Computed values

With HSE12s, we obtain for the (10-10) face of hexagonal Cd3S2Se in P63mc (film 3.6 angstroms in thickness) an ionization potential of 6.24 eV.
Calculations on the (11-20) face of rhombohedral perovskite LaNiO3 (film 5.4 angstroms in thickness) with HSE06 yield an ionization potential of 6.71 eV.
Calculations on the (110) face of monoclinic Ca2Hf3O8 in C2/m (film 10.9 angstroms in thickness) with LDA yield an ionization potential of 6.09 eV.
With HSE06, we obtain for a sheet of GeTe an ionization potential of 4.61 eV.